* monoclinic SnUNa2S4 (space group No. 10): r²SCAN largest magnetic moment from the spin density integrated over an atomic sphere 1.93 μ_B
* trigonal In2Zn2CaSr (space group No. 164): r²SCAN Vzz at the Sr nucleus -1.58 ×10²¹ V/m², asymmetry parameter η of the Sr EFG tensor 0.00, magnitude of CQ(Sr) 11.6 MHz, Sr NQR frequency ν_NQR (highest line) 1.94 MHz, Vzz at the Ca nucleus 0.94 ×10²¹ V/m², asymmetry parameter η of the Ca EFG tensor 0.00